Compound	System	Functional	Remark	Result
bare Mo(110)	C atom (bonded to H and 2 C, and to Mo of the surface; C-C 1.44 to 1.47 Å, C-surface Mo 2.15 Å) of intact adsorbed thiophene, coverage 0.89 per nm²	PBEsol ΔSCF on r2SCAN+rVV10 geometries	its lab check passed, but had no case like this; at best metastable, as a reacted form is lower	binding energy Eb of the carbon 1s level with respect to the Fermi energy after calibration to one experimental line 284.15 eV
SiH3 adsorbed on Ir(111), with a quarter layer of O in fcc hollows (2×2)	coverage 0.98 per nm², intact	vdW-DF2	not checked against measurements; at best metastable, as a reacted form is lower in r2SCAN+rVV10	adsorption energy (negative if bound) -2.32 eV
e + NbCl5(CO) → CO + NbCl5+ + 2e (dissociative ionization, gas phase)	-	r2SCAN-D4//ωB97X-D3(BJ)	not checked against measurements	0 K thermochemical threshold energy 10.39 eV
amorphous In-Ga-Zn oxide (In:Ga:Zn = 2:1:1)	Ga atom (bonded to 5 O at 1.83 to 2.00 Å), defect-free, quenched sample 4	LAK on r2SCAN geometries	such values missed their lab check; a learned potential made the glass; the sign means little, as η is near 1	quadrupole interaction constant C_Q of the ⁷¹Ga nucleus 12.5 MHz
O_i defect in amorphous In-Ga-Zn oxide, cation ratio In:Ga:Zn = 2:3:1	at a site where it rests at charge 0 as a peroxide ion, with O bonded to Ga at 1.94 Å, In at 2.25 Å, Ga at 2.29 Å, and O bonded to In at 2.21 Å, In at 2.35 Å	r2SCAN	a learned potential made the glass; not checked against measurements, and a related check on crystals missed; one site in one model	transition level (0/2−) above Ev 0.49 eV
reduced-density amorphous InGaZnO4 (ρ = 5.53 g cm⁻³)	O atom (neighbours Ga at 1.82 Å (which has 4 O), In at 2.14 Å (4 O), In at 2.19 Å (6 O); 2.94 Å from the defect) at an O vacancy holding two H (charge 0; as two H on metals; the missing O was bonded to 2 In and 2 Zn; nearest metals In at 2.0 Å, Zn at 2.2 Å, In at 2.3 Å, Zn at 2.5 Å and Zn at 3.5 Å)	r2SCAN	such values missed their lab check; a learned potential made the glass	NQCC C_Q for ¹⁷O 5.72 MHz; quadrupolar asymmetry 0.43
bare W(110)	HfI4 adsorbed on a full inhibitor layer of butanethiol (bound by BuSH → C4H9* + S* + ½ H2; 2.7 per nm²), less one molecule per cell,, 1.48 nm² cell	rev-vdW-DF2//r2SCAN+rVV10	not checked against measurements	non-dissociative adsorption energy (negative if bound) -3.29 eV
C_B next to an adsorbed H atom in freestanding single-layer h-BN	-	r2SCAN+rVV10 with spin–orbit coupling	one charge is never the lowest in HSE06 (negative U); such values missed their lab check	donor level (+/0) above Ev -1.00 eV; vacuum-aligned ε(+1/0) -7.04 eV